Calculated properties

compound  symmetry  method  superconducting temperature at other mu star (0.10) [K]  superconducting temperature at other mu star (0.16) [K]
orthorhombic Pd3B  Pnma  DFT (r2SCAN)  0.00  0.00
NiBi2  C2/m  PBEsol + spin-orbit coupling  1.1  0.32
SrPdSi3  I4mm  DFT (r2SCAN)  4.0  1.5
tetragonal Al4IrGe  I4_1/amd  DFT (r2SCAN)  0.65  0.00
cubic Hf4BN3  Pm-3m  DFT (r2SCAN)  6.0  2.5
C15 Ir2La  -  DFT (r2SCAN)  0.00  0.00
orthorhombic ThSi  Pnma  DFT (r2SCAN)  1.4  0.37
trigonal Ga2Pt2ScY  P-3m1  DFT (r2SCAN)  1.8  0.75
BaCuAl6  P4/mmm  DFT (r2SCAN)  0.31  0.00
tetragonal IrCaGe3  I4mm  DFT (r2SCAN)  1.5  0.44
tetragonal AlHf2  I4/mcm  PBEsol + spin-orbit coupling  2.0  0.76
orthorhombic In2PtCa  Cmcm  PBEsol + spin-orbit coupling  0.00  0.00
Sr2Ca6Ir  Fm-3m  PBEsol + spin-orbit coupling  0.00  0.00
orthorhombic Pd2Mg  Pnma  DFT (r2SCAN)  0.00  0.00
orthorhombic Ni2SrP4  Fddd  DFT (r2SCAN)  0.11  0.00
CaC2-type LuC2  I4/mmm  DFT (r2SCAN)  4.9  2.2
Zr6Pt7Al16  Fm-3m  DFT (r2SCAN)  2.1  0.72
hexagonal close-packed Re  -  PBEsol + spin-orbit coupling  2.7  0.88
cubic Zn4Pd13La6  Im-3m  DFT (r2SCAN)  0.00  0.00
hexagonal Rh3La7  P6_3mc  DFT (r2SCAN)  4.5  2.8
W7Mo  Im-3m  DFT (r2SCAN)  0.00  0.00
cubic Ir7Sc4Si6  Im-3m  DFT (r2SCAN)  0.00  0.00
cubic In7Pd3  Im-3m  DFT (r2SCAN)  0.00  0.00
CrB-type VB  -  DFT (r2SCAN)  0.00  0.00
hexagonal GaTi2N  P6_3/mmc  DFT (r2SCAN)  0.12  0.00
tetragonal Sn2CuZr  P4/nmm  PBEsol + spin-orbit coupling  1.0  0.24
LaMg2Ni  Cmcm  DFT (r2SCAN)  1.6  0.57
CaRu2Ge2  I4/mmm  DFT (r2SCAN)  0.00  0.00
LaRh3Si2  Imma  DFT (r2SCAN)  0.00  0.00
orthorhombic TiP2  Pnma  DFT (r2SCAN)  0.00  0.00
Ti3O2  R-3c  DFT (r2SCAN)  0.00  0.00
W3Mo  I4/mmm  DFT (r2SCAN)  0.00  0.00